[r²SCAN] Ba2 Cu2 O10 Pt1 Sr1 Y2 (C2/m): Y a-axis RMS displacement at 298 K = 0.067 Å, √⟨u_b²⟩ of Y at 298 K = 0.065 Å, √⟨u_c²⟩ of Y at 298 K = 0.066 Å, Cu a-axis RMS displacement at 298 K = 0.069 Å, √⟨u_b²⟩ of Cu at 298 K = 0.069 Å, √⟨u_c²⟩ of Cu at 298 K = 0.073 Å